GGA-PBEsol run on titanium orthosilicate (TiSiO4) (space group Cmmm, No. 65), under an applied pressure of 20 GPa finished: volume per atom = 9 A^3/atom
LDA run on Al3Hf2Ni (space group R-3m, No. 166) finished: ΔHf = -0.5 eV/atom
PET-OMAD-S (machine-learned potential) run on Ge5S4Te (space group C2/m, No. 12) finished: GH = 35.36 GPa, Young's modulus (Voigt–Reuss–Hill average) = 88.09 GPa, ν_VRH = 0.246, polycrystalline P-wave velocity = 4.568 km s⁻¹, shear sound speed (polycrystalline) = 2.652 km s⁻¹, Debye temperature derived from elastic moduli = 320.4 K
r2SCAN+SOC run on Cu3IrRh2 (space group Amm2, No. 38) finished: calculated energy gap = 0.0 eV